Calculated properties

Compound	Space group	System	Functional	Remark	ω_max(Γ) [cm^-1]
alpha-O	C2/m	at 4.5 GPa	HSE06+D3(BJ)	without LO-TO splitting	1748
BaCa3Pd	Pm-3m	-	PET-OMat-S (machine-learned potential)	without LO-TO splitting	190